crystal & system & method & remark & Zn 1s binding energy shift in the initial-state approximation, relative to the Zn mean in the pristine film [eV] & ΔE_B(Zn 1s, initial state) with respect to the same site in the defect-free cell [eV] \\
\hline
a-InGaZnO4 & Zn atom (bonded to 4 O; 3.30 Å from the defect) at an O vacancy holding one H (charge +1; as H on metal; the missing O was bonded to 2 In, 1 Ga and 1 Zn; nearest metals Ga at 1.7 Å, In at 2.4 Å, Zn at 2.6 Å, In at 2.8 Å and Zn at 3.2 Å) & r2SCAN meta-GGA & not checked against measurements; a learned potential made the glass; without the cell's charged background, about 0.2 eV higher per unit of positive charge; with the core hole its sign may differ & -0.07 & 0.05 \\
amorphous indium-zinc oxide (1:3 In:Zn) & Zn atom (bonded to 4 O; 3.17 Å from the defect) at an O vacancy (charge +2; the missing O was bonded to 1 In and 3 Zn; nearest metals In at 2.1 Å, Zn at 2.3 Å, Zn at 2.7 Å, Zn at 3.1 Å and Zn at 3.2 Å) & r2SCAN meta-GGA & not checked against measurements; a learned potential made the glass; without the cell's charged background, about 0.2 eV higher per unit of positive charge; with the core hole its sign may differ & 0.67 & 0.39 \\
a-InGaZnO (In:Ga:Zn = 1:3:6) & Zn atom (bonded to 4 O; 3.28 Å from the defect) at an O vacancy holding one H (charge -1; as H on metal; the missing O was bonded to 2 Ga and 2 Zn; nearest metals Ga at 1.3 Å, Zn at 1.8 Å, Zn at 2.0 Å, Zn at 3.1 Å and Ga at 3.6 Å) & r2SCAN meta-GGA & not checked against measurements; a learned potential made the glass; metals trap two of the electrons, and in HSE06 such forms are almost never as stable as charge +1; includes a lasting rearrangement of the glass; without the cell's charged background, about 0.2 eV higher per unit of positive charge; with the core hole its sign may differ & -0.61 & 0.24 \\
a-InGaZnO (In:Ga:Zn = 1:1:4) & Zn atom (bonded to 4 O; 2.50 Å from the defect) at interstitial H (charge -1; as a hydroxyl; nearest metals Zn at 2.5 Å, Zn at 2.5 Å, Zn at 2.5 Å, Zn at 2.6 Å and Zn at 3.1 Å) & r2SCAN meta-GGA & not checked against measurements; a learned potential made the glass; metals trap two of the electrons, and in HSE06 such forms are almost never as stable as charge +1; without the cell's charged background, about 0.2 eV higher per unit of positive charge; with the core hole its sign may differ & 0.66 & 0.34 \\